r²SCAN predicts that tetragonal tantalum trialuminide (TaAl3) in I4/mmm (D0₂₂, ideal shear in the (110)[1-10] system, relaxed (other stresses zero)) has a length of the most stretched Ta–Al bond at 0% shear strain of 2.861 angstrom, a length of the most stretched Ta–Al bond at 1.4% shear strain of 2.871 angstrom, a length of the most stretched Ta–Al bond at 3.5% shear strain of 2.886 angstrom, a length of the most stretched Ta–Al bond at 7% shear strain of 2.914 angstrom, a length of the most stretched Ta–Al bond at 10.5% shear strain of 2.946 angstrom and a length of the most stretched Ta–Al bond at 14% shear strain of 2.978 angstrom.